Simulation summary

Q: What does HSE06 give for N on O's site with added F near the interface of amorphous SiO2 on amorphous InGaZnO4 (model 2) (1.5 Å into the amorphous InGaZnO4 from interface 1) (remark: one site in one model; not checked against measurements)?
A: The E_bind (> 0 if bound) relative to interstitial F 7.0 Å into amorphous InGaZnO4, EF at CBM (a-InGaZnO4) is 0.49 eV.